Computed values

When cubic CaTa₂O₆ is calculated with r2SCAN (remark: no self-trapped carrier was found), the electron self-trapping energy is 0.00 eV.
We ran r2SCANh on ZrTi7Nb8Sb8O48 (P1) and found that its E_f is -2.66 eV/atom.
We ran r2SCAN on a (100) slab of Th₂MgGe₂ (P4/mbm, #127) and found that its surface formation energy is 1.04 J/m2.
We ran rev-vdW-DF2 on HfZr₇Mo₁₆O₆₄ (C2/m, #12) and found that its E_f is -2.47 eV/atom.
We ran a fit to the RPA's screening (on r2SCAN's bands) on BeO (Pm-3n) and found that its inverse screening length is 1.46 Å⁻¹.
We ran the study of a defect in DD-RSH-CAM (with r2SCAN+rVV10's lattice and size correction) on copper in an interstitial position (Cuᵢ) in Cd₄Te₆O₁₃Cl₆ (P1̄, #2) and found that its DD-RSH-CAM donor ionization energy is 1.90 eV, its defect acceptor ionization energy E_A − E_V from DD-RSH-CAM is 3.93 eV and its depth of the deepest CTL from the closest band edge (DD-RSH-CAM functional) is 2.29 eV.
We ran r2SCAN on Zr₃₅Ti₃₆NbAl₃₆ (R3̄m, #166) and found that its net spin moment is 0.00 μB per atom.
We ran HSE06 on NbSb₃O₈ (P1, #1) and found that its atomic volume is 13.3 Å³ per atom.